First-principles data

Q: What does transition-state theory with Eckart tunneling on PBE0-D3(BJ)//ωB97X-D3(BJ) give for the gas-phase oxidative addition Rh(C2H4)2(acac) + H2O → RhH(C2H4)2(acac)(OH) (acac: acetylacetonate) (remark: the same calculation in ωB97M-V missed its lab check on rates; may be far slower at low pressure)?
A: The log₁₀[k∞(100 °C)/(cm³ molec⁻¹ s⁻¹)] is -35.2, the log₁₀[k∞(200 °C)/(cm³ molec⁻¹ s⁻¹)] is -30.6, the log₁₀[k∞(300 °C)/(cm³ molec⁻¹ s⁻¹)] is -27.6 and the log₁₀[k∞(400 °C)/(cm³ molec⁻¹ s⁻¹)] is -25.4.

Task: estimate the transition-state theory with Eckart tunneling on r²SCAN-D4//ωB97X-D3(BJ) result for the bimolecular gas-phase abstraction step SiCl3 + BBr3 → SiBrCl3 + BBr2.
Answer: log₁₀[k∞(100 °C)/(cm³ molec⁻¹ s⁻¹)] -20.7, log₁₀[k∞(200 °C)/(cm³ molec⁻¹ s⁻¹)] -19.6, log₁₀[k∞(300 °C)/(cm³ molec⁻¹ s⁻¹)] -18.8 and log₁₀[k∞(400 °C)/(cm³ molec⁻¹ s⁻¹)] -18.2

Task: estimate the transition-state theory with Eckart tunneling on r²SCAN-D4//ωB97X-D3(BJ) result for the gas-phase abstraction GeH4 + CH3 → GeH3 + CH4.
Answer: log₁₀[k∞(100 °C)/(cm³ molec⁻¹ s⁻¹)] -12.9, log₁₀[k∞(200 °C)/(cm³ molec⁻¹ s⁻¹)] -12.4, log₁₀[k∞(300 °C)/(cm³ molec⁻¹ s⁻¹)] -12.1 and log₁₀[k∞(400 °C)/(cm³ molec⁻¹ s⁻¹)] -11.9

Q: What does transition-state theory with Eckart tunneling on PBE0-D3(BJ)//ωB97X-D3(BJ) give for the gas-phase protolysis SiH2Cl2 + HCl → SiHCl3 + H2 (remark: the same calculation in ωB97M-V missed its lab check on rates)?
A: The log₁₀[k∞(100 °C)/(cm³ molec⁻¹ s⁻¹)] is -31.9, the log₁₀[k∞(200 °C)/(cm³ molec⁻¹ s⁻¹)] is -27.9, the log₁₀[k∞(300 °C)/(cm³ molec⁻¹ s⁻¹)] is -25.2 and the log₁₀[k∞(400 °C)/(cm³ molec⁻¹ s⁻¹)] is -23.3.

Q: What does transition-state theory with Eckart tunneling on PBE0-D3(BJ)//ωB97X-D3(BJ) give for the gas-phase oxidative addition (OA) step [Ir(acac)(CO)] + CH3OH → [IrH(CH3O)(acac)(CO)] (acac: acetylacetonate) (remark: the same calculation in ωB97M-V missed its lab check on rates; overstated, as the saddle lies below the reactants; may be far slower at low pressure)?
A: The log₁₀[k∞(100 °C)/(cm³ molec⁻¹ s⁻¹)] is -9.4, the log₁₀[k∞(200 °C)/(cm³ molec⁻¹ s⁻¹)] is -9.5, the log₁₀[k∞(300 °C)/(cm³ molec⁻¹ s⁻¹)] is -10.1 and the log₁₀[k∞(400 °C)/(cm³ molec⁻¹ s⁻¹)] is -10.7.

Task: estimate the transition-state theory with Eckart tunneling on ωB97M-V//ωB97X-D3(BJ) result for the homogeneous gas reaction in which BBr3 and AlH3 swap ligands to yield BHBr2 and AlH2Br (remark: not checked against measurements; in ωB97M-V at 300 °C it's limited by collisions, so only an upper bound; overstated, as the saddle lies below the reactants).
Answer: log₁₀[k∞(100 °C)/(cm³ molec⁻¹ s⁻¹)] -9.4, log₁₀[k∞(200 °C)/(cm³ molec⁻¹ s⁻¹)] -9.3, log₁₀[k∞(300 °C)/(cm³ molec⁻¹ s⁻¹)] -9.3 and log₁₀[k∞(400 °C)/(cm³ molec⁻¹ s⁻¹)] -9.2

Q: What does transition-state theory with Eckart tunneling on ωB97M-V//ωB97X-D3(BJ) give for the gas-phase protolysis NbF5 + HCl → NbClF4 + HF (remark: this method missed its lab check on rates)?
A: The log₁₀[k∞(100 °C)/(cm³ molec⁻¹ s⁻¹)] is -17.3, the log₁₀[k∞(200 °C)/(cm³ molec⁻¹ s⁻¹)] is -16.4, the log₁₀[k∞(300 °C)/(cm³ molec⁻¹ s⁻¹)] is -15.7 and the log₁₀[k∞(400 °C)/(cm³ molec⁻¹ s⁻¹)] is -15.2.

Task: estimate the transition-state theory with Eckart tunneling on ωB97M-V//ωB97X-D3(BJ) result for the gas-phase reaction Si(CH3)3(N(CH3)2) + Si(OH)3(Si(OH)3) → Si(CH3)3(Si(OH)3) + Si(OH)3(N(CH3)2) (second reactant: a molecular model of an oxygen vacancy, which is an Si-Si bond; surface modeled: silica) (remark: not checked against measurements; part of the path wasn't followed, so the barrier may be higher).
Answer: log₁₀[k∞(100 °C)/(cm³ molec⁻¹ s⁻¹)] -32.5, log₁₀[k∞(200 °C)/(cm³ molec⁻¹ s⁻¹)] -29.5, log₁₀[k∞(300 °C)/(cm³ molec⁻¹ s⁻¹)] -27.6 and log₁₀[k∞(400 °C)/(cm³ molec⁻¹ s⁻¹)] -26.1

Task: estimate the transition-state theory with Eckart tunneling on PBE0-D3(BJ)//ωB97X-D3(BJ) result for the gas-phase reaction TiI4 + HCOOH → Ti(HCOO)I3 + HI (remark: the same calculation in ωB97M-V missed its lab check on rates).
Answer: log₁₀[k∞(100 °C)/(cm³ molec⁻¹ s⁻¹)] -17.3, log₁₀[k∞(200 °C)/(cm³ molec⁻¹ s⁻¹)] -16.6, log₁₀[k∞(300 °C)/(cm³ molec⁻¹ s⁻¹)] -16.0 and log₁₀[k∞(400 °C)/(cm³ molec⁻¹ s⁻¹)] -15.6

Task: estimate the transition-state theory with Eckart tunneling on r²SCAN-D4//ωB97X-D3(BJ) result for gas-phase Si2H6 activation by RhCl(CO)2 through oxidative addition to yield Rh(SiH3)2Cl(CO)2 (remark: the same calculation in ωB97M-V missed its lab check on rates; in ωB97M-V at 300 °C it's limited by collisions, so only an upper bound; overstated, as the saddle lies below the reactants; may be far slower at low pressure).
Answer: log₁₀[k∞(100 °C)/(cm³ molec⁻¹ s⁻¹)] -9.5, log₁₀[k∞(200 °C)/(cm³ molec⁻¹ s⁻¹)] -9.4, log₁₀[k∞(300 °C)/(cm³ molec⁻¹ s⁻¹)] -9.4 and log₁₀[k∞(400 °C)/(cm³ molec⁻¹ s⁻¹)] -9.5

Task: estimate the transition-state theory with Eckart tunneling on ωB97M-V//ωB97X-D3(BJ) result for the gas-phase reaction MoOCl4 + Si(OH)2(OSiH3)2 → MoO(OSi(OH)(OSiH3)2)Cl3 + HCl (second reactant: a molecular model of a geminal silanol; surface modeled: silica) (remark: not checked against measurements).
Answer: log₁₀[k∞(100 °C)/(cm³ molec⁻¹ s⁻¹)] -17.6, log₁₀[k∞(200 °C)/(cm³ molec⁻¹ s⁻¹)] -17.4, log₁₀[k∞(300 °C)/(cm³ molec⁻¹ s⁻¹)] -17.3 and log₁₀[k∞(400 °C)/(cm³ molec⁻¹ s⁻¹)] -17.1

Q: What does transition-state theory with Eckart tunneling on ωB97M-V//ωB97X-D3(BJ) give for the homogeneous gas reaction in which Pt(CH2CHCH2)2 and Al(CH3)3 swap ligands to yield Pt(CH2CHCH2)(CH3) and Al(CH2CHCH2)(CH3)2 (remark: not checked against measurements; in ωB97M-V at 300 °C it's limited by the products' separation, so only an upper bound)?
A: The log₁₀[k∞(100 °C)/(cm³ molec⁻¹ s⁻¹)] is -24.3, the log₁₀[k∞(200 °C)/(cm³ molec⁻¹ s⁻¹)] is -20.7, the log₁₀[k∞(300 °C)/(cm³ molec⁻¹ s⁻¹)] is -18.5 and the log₁₀[k∞(400 °C)/(cm³ molec⁻¹ s⁻¹)] is -17.7.

Task: estimate the transition-state theory with Eckart tunneling on PBE0-D3(BJ)//ωB97X-D3(BJ) result for the gas-phase reaction MoO2Br2 + HCl → MoO2BrCl + HBr (remark: the same calculation in ωB97M-V missed its lab check on rates).
Answer: log₁₀[k∞(100 °C)/(cm³ molec⁻¹ s⁻¹)] -20.3, log₁₀[k∞(200 °C)/(cm³ molec⁻¹ s⁻¹)] -18.8, log₁₀[k∞(300 °C)/(cm³ molec⁻¹ s⁻¹)] -17.8 and log₁₀[k∞(400 °C)/(cm³ molec⁻¹ s⁻¹)] -17.0

Task: estimate the transition-state theory with Eckart tunneling on PBE0-D3(BJ)//ωB97X-D3(BJ) result for the gas-phase reaction MoO2Br2 + cyclo[OSiH2OSiH2] → MoO2(OSiH2OSiH2Br)Br (second reactant: a molecular model of a siloxane ring of two Si; surface modeled: silica) (remark: not checked against measurements; overstated, as the saddle lies below the reactants).
Answer: log₁₀[k∞(100 °C)/(cm³ molec⁻¹ s⁻¹)] -14.4, log₁₀[k∞(200 °C)/(cm³ molec⁻¹ s⁻¹)] -14.5, log₁₀[k∞(300 °C)/(cm³ molec⁻¹ s⁻¹)] -14.5 and log₁₀[k∞(400 °C)/(cm³ molec⁻¹ s⁻¹)] -14.5

Q: What does transition-state theory with Eckart tunneling on PBE0-D3(BJ)//ωB97X-D3(BJ) give for the gas-phase protolysis Ru(EtCp)2 + N2H4 → Ru(NH2NH)(EtCp) + EtCpH (EtCpH: 1-ethylcyclopentadiene) (remark: the same calculation in ωB97M-V missed its lab check on rates; part of the path wasn't followed, so the barrier may be higher)?
A: The log₁₀[k∞(100 °C)/(cm³ molec⁻¹ s⁻¹)] is -40.8, the log₁₀[k∞(200 °C)/(cm³ molec⁻¹ s⁻¹)] is -35.3, the log₁₀[k∞(300 °C)/(cm³ molec⁻¹ s⁻¹)] is -31.7 and the log₁₀[k∞(400 °C)/(cm³ molec⁻¹ s⁻¹)] is -29.1.

Task: estimate the transition-state theory with Eckart tunneling on ωB97M-V//ωB97X-D3(BJ) result for the gas-phase reaction HfI4 + cyclo[CH2SiH2CH2SiH2] → Hf(CH2SiH2CH2SiH2I)I3 (second reactant: a molecular model of a carbosilane ring of two Si; surface modeled: a low-k organosilicate) (remark: not checked against measurements; another of the model's groups binds in the highest saddle, which may lie too low).
Answer: log₁₀[k∞(100 °C)/(cm³ molec⁻¹ s⁻¹)] -28.4, log₁₀[k∞(200 °C)/(cm³ molec⁻¹ s⁻¹)] -25.6, log₁₀[k∞(300 °C)/(cm³ molec⁻¹ s⁻¹)] -23.7 and log₁₀[k∞(400 °C)/(cm³ molec⁻¹ s⁻¹)] -22.4